- bare W(110) surface relative to amorphous HfO$_2$ with 6.7 OH nm⁻², initial uptake of tetrakis(dimethylamido)hafnium after the inhibitor acetylacetone (enol) (100 Pa; a layer with a one-molecule gap in each cell wherever it stays), at 10 Pa precursor: transition-state theory on rev-vdW-DF2//r2SCAN+rVV10 (no better than guessing on published processes) (remark: this method missed its lab check on sticking probabilities; first steps on ideal surfaces, not a film's selectivity; one patch of a glass that a learned potential made; the limits are for a further step that takes 1 s or no time; this approach missed its lab check on selectivity; uptake on HfO2 is rough; uptake on W(110) is rough) lower limit of log10 of the uptake rate on W(110) over that on HfO2 (150 °C) 5.3, lower limit of log10 of the uptake rate on W(110) over that on HfO2 (250 °C) 4.2, upper limit of log10 of the uptake rate on W(110) over that on HfO2 (150 °C) 14.7, upper limit of log10 of the uptake rate on W(110) over that on HfO2 (250 °C) 11.9